[B3LYP-D4/C-PCM] third intermediate in the aqueous cleavage of the Si-N bond of Si(NH2)2(OH)-N(SiH3)2 (a cluster model of silicon nitride) by HF with H3O⁺, 3 further explicit waters, etchant at 1 mol/L, its parts already together, associative path; at this point: adduct: length of the Si–N bond to the leaving group = 1.795 Å, silicon–fluorine distance in the new bond = 1.698 Å, angle between the newly formed bond and the leaving-group bond = 94 deg
[BEEF-vdW on rescaled rev-vdW-DF2 geometries] Mo in place of one Ni atom 5.0 Å below the Ni/Si-terminated NiSi(010) surface, axes b < a < c (remark: the same calculation in rev-vdW-DF2 missed its lab check on pure metals): Mo-on-Ni substitutional formation energy E_form with chemical potentials from the elemental solids (Ni ferromagnetic) = 1.57 eV
[rev-vdW-DF2] the reaction SiN* → N* + Si* on Al-terminated Al3Ta(110): N-Si bond length in the transition state (breaking bond) = 2.59 Å, imaginary frequency of the transition state (magnitude, rigid slab) = 120 1/cm, q_Bader(ads) at the TS = -2.99 e, ZPE correction to the forward barrier = -0.02 eV
[transition-state theory on r2SCAN-D4//PBE0-D3(BJ)] gas-phase reaction SnMe3(iBu) → SnHMe3 + Me2C=CH2 (remark: not checked against measurements): log10 k_uni (s⁻¹) in the high-pressure limit at 200 °C = -17.3, log10 k_uni (s⁻¹) in the high-pressure limit at 300 °C = -12.0, log10 k_uni (s⁻¹) in the high-pressure limit at 400 °C = -8.2
[PBE0-D3(BJ)] gas-phase reaction SiCl3(NHiPr) → SiCl3 + NHiPr (remark: not checked against measurements): BDE at 298 K = 419.6 kJ/mol, reaction entropy at 298 K and 1 bar = 190 J/(mol K)
[RPBE] a 2-atom Mn cluster on bare TiN(111), ending in Ti, lowest form found, unreacted with the surface (remark: the same calculation in r2SCAN+rVV10 missed its lab check; the program warned about an electronic state; the slab's magnetism may be an artefact): cluster binding energy per atom vs. separated adatoms on the surface (positive = bound) = 0.01 eV, dissociation energy for loss of one atom as an isolated adatom = 0.02 eV, E_bind per atom, free-atom reference (positive = stable) = 2.73 eV
[RPBE//rev-vdW-DF2] PH on the Si-terminated (110) surface of Mo3Si (remark: the same calculation in rev-vdW-DF2 missed its lab check): formation energy (reference species: PH3(g), H2(g)) = -0.90 eV
[PBE0-D3(BJ)//ωB97X-D3(BJ)] gas-phase dissociative attachment (e + Ru(CO)2(PF3) → CO + Ru(CO)(PF3)⁻) (remark: not checked against measurements): Eth (thermochemical, 0 K) = 0.18 eV
[HSE06 hybrid DFT] Se_Pt defect in a free-standing 1T-PtSe2 monolayer (remark: depends on the cell's size; a hybrid suits the metal reservoir poorly; not checked against measurements): formation energy when neutral (from solid Se and fcc Pt) = 2.35 eV, zero-charge formation energy in Pt-rich growth conditions = 3.12 eV, zero-charge formation energy in Se-rich growth conditions = 0.80 eV
[r2SCAN+rVV10] AlMe2Cl adsorbed on aminated monoclinic HfO2(001), with 3.8 bridging NH2 and 3.8 bridging OH per nm², not dissociated, surface concentration 0.95E14 cm-2 (remark: not checked against measurements; counts from the monomer, though the vapour can be largely dimers; the surface is metastable, as it has a lower form): energy of adsorption, negative when adsorption is favorable = -2.10 eV
[B3LYP-D4/C-PCM] first intermediate in the aqueous cleavage of the Si-N bond of Si(NH2)3-NHSiH3 (a cluster model of silicon nitride) by F⁻, 3 further explicit waters, etchant at 1 mol/L, associative path; at this point: adduct: length of the Si–N bond to the leaving group = 1.762 Å, silicon–fluorine distance in the new bond = 1.811 Å, angle between the newly formed bond and the leaving-group bond = 86 deg
[PBE0-D3(BJ)//ωB97X-D3(BJ)] gas-phase dissociative ionization e⁻ + SiEtF2 → SiF2 + C2H5⁺ + 2 e⁻ (remark: not checked against measurements): Eth (thermochemical, 0 K) = 9.91 eV